{"formula": "Co4Fe3MnNi8", "sg": "Pmm2, No. 25", "case": "substitutional Cu impurity at the Ni site (site 1 of 8), 6.25% Cu doping", "xc": "GGA-PBEsol", "average DOS within approximately ±0.4 eV of the Fermi level [states/eV per atom]": 0.951, "near-E_F spin polarization [%]": -23.80, "net spin magnetisation per cell [μ_B]": 43.5, "highest spin magnetic moment among all atomic sites [μ_B]": 3.069}
{"formula": "C3Nb5Ta", "sg": "R3, No. 146", "xc": "r²SCAN+SOC", "average DOS within approximately ±0.4 eV of the Fermi level [states/eV per atom]": 0.365}
{"formula": "SSe4TeTi3", "sg": "Cm, No. 8", "xc": "BEEF-vdW", "average DOS within approximately ±0.4 eV of the Fermi level [states/eV per atom]": 0.426, "ΔE_mix vs. P31m Ti3S5Te and P31m Ti3Se5Te [meV atom⁻¹]": -3.187}
{"formula": "Ga5HfIr", "sg": "P4/mmm, No. 123", "case": "substitutional Ge impurity at the Ga site (12-fold site), 20% Ge doping", "xc": "GGA-PBEsol", "average DOS within approximately ±0.4 eV of the Fermi level [states/eV per atom]": 0.352}
{"formula": "B3RhW3", "sg": "Cmcm, No. 63", "case": "neutral W monovacancy (15-fold site), calculated in a cell of 42 atoms", "xc": "HISS", "average DOS within approximately ±0.4 eV of the Fermi level [states/eV per atom]": 0.311}
{"formula": "Al6CuNi4Rh", "sg": "Amm2, No. 38", "case": "neutral H at an interstitial site, calculated in a cell of 24 atoms", "xc": "r²SCAN", "average DOS within approximately ±0.4 eV of the Fermi level [states/eV per atom]": 0.342}
{"formula": "Cu3Pt2", "sg": "P4_2/m, No. 84", "case": "substitutional Au impurity at the Pt site, site fraction 1/12", "xc": "GGA-PBEsol", "average DOS within approximately ±0.4 eV of the Fermi level [states/eV per atom]": 0.592}
{"formula": "As3B2In2P", "sg": "P-4m2, No. 115", "xc": "GGA-PBEsol", "average DOS within approximately ±0.4 eV of the Fermi level [states/eV per atom]": 0.087}
{"formula": "titanium aluminide", "sg": "Pmma, No. 51", "case": "substitutional Hf impurity at the Ti site (next to 6 Al and 6 Ti), site fraction 1/16", "xc": "r²SCAN+rVV10", "average DOS within approximately ±0.4 eV of the Fermi level [states/eV per atom]": 0.920}
{"formula": "C2Ge3Si11", "sg": "P1, No. 1", "xc": "r²SCAN", "average DOS within approximately ±0.4 eV of the Fermi level [states/eV per atom]": 0.086}
{"formula": "GaMgNiSr", "sg": "R3m, No. 160", "case": "substitutional La impurity at the Sr site, site fraction 1/8", "xc": "GAM", "average DOS within approximately ±0.4 eV of the Fermi level [states/eV per atom]": 0.722}
{"formula": "GeNi3Pd3Si5", "sg": "P4mm, No. 99", "xc": "GGA-PBEsol", "average DOS within approximately ±0.4 eV of the Fermi level [states/eV per atom]": 0.306}
{"formula": "NbSi2Ti2", "sg": "P4/mbm, No. 127", "xc": "mBEEF", "average DOS within approximately ±0.4 eV of the Fermi level [states/eV per atom]": 0.488}
{"formula": "AgAl3Co", "sg": "P3m1, No. 156", "case": "substitutional Sn impurity at the Al site (8-fold site), site fraction 1/18", "xc": "HSE", "average DOS within approximately ±0.4 eV of the Fermi level [states/eV per atom]": 0.205}
{"formula": "Mo5Ta2Ti", "sg": "I4/mmm, No. 139", "case": "neutral antisite Ti on the Mo sublattice (next to 8 Mo), calculated in a cell of 32 atoms", "xc": "HSE03", "average DOS within approximately ±0.4 eV of the Fermi level [states/eV per atom]": 0.824}
{"formula": "SrAu2In", "sg": "R-3m", "case": "Sn substituting for In, 1 in 8", "xc": "WC", "average DOS within approximately ±0.4 eV of the Fermi level [states/eV per atom]": 0.456}
{"formula": "CoCu2Zr", "sg": "Fmmm, No. 69", "xc": "DFT-LDA", "average DOS within approximately ±0.4 eV of the Fermi level [states/eV per atom]": 0.358}
{"formula": "Ni9Sb2Ti", "sg": "P4/mmm, No. 123", "case": "neutral antisite Sb on the Ti sublattice, calculated in a cell of 48 atoms", "xc": "GGA-PBEsol", "average DOS within approximately ±0.4 eV of the Fermi level [states/eV per atom]": 0.669}
{"formula": "Na5Li3", "sg": "Im-3m", "case": "Bi substituting for Na (next to 8 Na), 1 in 20", "xc": "GGA-PBEsol", "average DOS within approximately ±0.4 eV of the Fermi level [states/eV per atom]": 0.454}
{"formula": "AgPt12Zn3", "sg": "P4/mmm, No. 123", "case": "neutral antisite Ag on the Zn sublattice (site 1 of 2), calculated in a cell of 32 atoms", "xc": "r²SCAN+SOC", "average DOS within approximately ±0.4 eV of the Fermi level [states/eV per atom]": 0.759}
{"formula": "Pd4Sr2Zn5", "sg": "Fmmm, No. 69", "case": "neutral Pd monovacancy, calculated in a cell of 33 atoms", "xc": "SCAN+rVV10", "average DOS within approximately ±0.4 eV of the Fermi level [states/eV per atom]": 0.351}
{"formula": "NbGe2", "sg": "P3212", "case": "Mn substituting for Ge, 1 in 18", "xc": "HSE", "average DOS within approximately ±0.4 eV of the Fermi level [states/eV per atom]": 0.276, "near-E_F spin polarization [%]": -4.23, "net spin magnetisation per cell [μ_B]": 4.113, "highest spin magnetic moment among all atomic sites [μ_B]": 4.214}
{"formula": "AlB2-type titanium diboride", "sg": "P6/mmm, No. 191", "case": "substitutional Bi impurity at the Ti site, site fraction 1/8", "xc": "HSE", "average DOS within approximately ±0.4 eV of the Fermi level [states/eV per atom]": 0.168}
{"formula": "C9Nb17Y", "sg": "R3m, No. 160", "xc": "optB88-vdW", "average DOS within approximately ±0.4 eV of the Fermi level [states/eV per atom]": 0.576}